{"compound": "HfO₂:Ca (Pca2₁, 3.12% cation-site substitution, 1.56% of O sites vacant for charge balance)", "system": "film orientation (111), +3% biaxial strain, Hf₃₁CaO₆₃ simulation cell, one quasi-random structure", "method": "r²SCAN+rVV10", "crystal density [g cm⁻³]": 9.935, "effective polar optical phonon frequency [cm-1]": 265}
{"compound": "tetragonal (P42/nmc) Hf0.5Zr0.5O2 with Al on 12.5% of the cation sites, Ge on 6.25% of the cation sites and compensating vacancies on 3.12% of the O sites", "system": "stress-free, one quasi-random Hf13Zr13Al4Ge2O62 cell", "method": "r²SCAN+rVV10", "remark": "the tetragonal cell is distorted, and is tetragonal only on average", "crystal density [g cm⁻³]": 7.557, "effective polar optical phonon frequency [cm-1]": 286}
{"compound": "La-substituted m-phase Hf₀.₅Zr₀.₅O₂ (P21/c) with a La cation fraction of 12.5% and a compensating O-vacancy fraction of 3.12%", "system": "coherent with the (001) plane of the polar phase at -2% biaxial strain, in its own most stable orientation, one SQS supercell (Hf₁₄Zr₁₄La₄O₆₂)", "method": "r²SCAN+rVV10", "crystal density [g cm⁻³]": 7.892, "effective polar optical phonon frequency [cm-1]": 323}
{"compound": "P42/nmc tetragonal HfO₂, Y on 6.25% of cation sites, compensating O vacancies on 1.56% of O sites", "system": "coherent with the (001) plane of the polar phase at -1% biaxial strain, in its own most stable orientation, one SQS supercell (Hf₃₀Y₂O₆₃)", "method": "r²SCAN+rVV10", "crystal density [g cm⁻³]": 10.310, "effective polar optical phonon frequency [cm-1]": 171}
{"compound": "monoclinic P21/c Hf₀.₅Zr₀.₅O₂", "system": "coherent with the (011) plane of the polar phase at -1% biaxial strain, in its own most stable orientation, one SQS supercell (Hf₁₆Zr₁₆O₆₄)", "method": "r²SCAN+rVV10", "crystal density [g cm⁻³]": 7.766, "effective polar optical phonon frequency [cm-1]": 310}
{"compound": "Bi-substituted m-phase HfO₂ (P21/c) with a Bi cation fraction of 6.25% and a compensating O-vacancy fraction of 1.56%", "system": "fully relaxed, single Hf₃₀Bi₂O₆₃ SQS", "method": "r²SCAN+rVV10", "crystal density [g cm⁻³]": 10.147, "effective polar optical phonon frequency [cm-1]": 335}
{"compound": "NiSi2", "space_group": "Fm-3m", "system": "randomly placed interstitial C atoms, 5.8 per 100 lattice sites", "method": "PBEsol", "remark": "many defects may have changed form on relaxing; not fully relaxed", "crystal density [g cm⁻³]": 4.74, "relative volume difference from the pristine crystal with the same number of sites (uncertain by 0.5 percentage points or more) [%]": 4.6}
{"compound": "polar orthorhombic (space group No. 29, Pca2_1) ZrO₂ containing Mo on 6.25% of cation sites and compensating cation-site vacancies on 3.12% of cation sites", "system": "fully relaxed, single Zr₂₉Mo₂O₆₄ SQS", "method": "r²SCAN+rVV10", "crystal density [g cm⁻³]": 5.943, "effective polar optical phonon frequency [cm-1]": 295}